Computed values

compound  system  theory  remark  Ga Bader charge (ground state) [e]  atoms-in-molecules (AIM) charge on Ga with the core vacancy present and its charge counted [e]  range of initial-state Ga 2p3/2 core-level shifts among like atoms (max − min) [eV]
bare GaN(10-10)  surface Ga atom (bonded to 3 N, and to N of the adsorbate; level with the adsorbate-free surface's top heavy atom; Ga-N 1.87 to 1.98 Å, Ga-adsorbate N 2.04 Å; one of 2 alike) beside the adsorbed product of the step Hf(NMe2)4 → Hf(NMe2)3* + NMe2*, coverage 1.01 per nm²  r2SCAN on r2SCAN+rVV10 geometries  the product may have lower forms  1.60  1.91  0.06